silver indium gallium telluride Ag2InGaTe4 [No. 82], (101) surface plane / r2SCAN / surface energy per unit area 0.30 J/m²
lithium chromium fluoride Li3CrF6 [No. 146] / r2SCAN+U / ΔHf -3.15 eV/atom